Computed values

## TiIr [Pm-3m], at 12 GPa
PBEsol results
remark: doubtful
average Fermi velocity: 3.054 10⁵ m/s

## InBi (indium bismuthide) [P-6m2, No. 187], +1% [0001] uniaxial strain
r2SCAN results
average Fermi velocity: 9.916 10⁵ m/s

## Cu3Au-type PtCu3, -1.5% [110] uniaxial strain
PBEsol results
remark: doubtful
average Fermi velocity: 5.098 10⁵ m/s

## Ca1 Ga2 Sb1 [P4/mmm, No. 123]
PBEsol results
remark: doubtful
average Fermi velocity: 6.899 10⁵ m/s

## Sr3Tl [P4/mmm]
r2SCAN results
average Fermi velocity: 3.895 10⁵ m/s
polycrystalline shear modulus in the Voigt-Reuss-Hill approximation: 11.82 GPa
modulus of elasticity (Hill average): 29.03 GPa
C11: 38.61 GPa
C12: 4.95 GPa
C13: 12.28 GPa

## Mo2GaC [P-6m2]
AM05 results
average Fermi velocity: 3.627 10⁵ m/s

## Au1 V1 [P4/mmm, No. 123], +3% strain along [001], no Poisson relaxation
r2SCAN results
average Fermi velocity: 3.498 10⁵ m/s
E_strained − E_unstrained: 9.633 meV per atom
uniaxial stress (tension positive): 6.806 GPa

## Cu1 In1 S1 Te1 [R3m, No. 160]
PBEsol results
remark: doubtful
average Fermi velocity: 3.774 10⁵ m/s

## ordered InAs0.5P0.5 [P4/mmm, No. 123], +1.5% shear deformation between [001] and [110]
r2SCAN results
remark: doubtful
average Fermi velocity: 6.340 10⁵ m/s

## NiAs-type zirconium monotelluride
r2SCAN results
remark: doubtful
average Fermi velocity: 3.461 10⁵ m/s

## Al1 Mg1 [C2/m, No. 12]
PBEsol results
remark: doubtful
average Fermi velocity: 10.31 10⁵ m/s

## FeSi (iron monosilicide) [Pm-3m, No. 221], -1.5% [001] uniaxial strain
LDA results
remark: doubtful
average Fermi velocity: 1.786 10⁵ m/s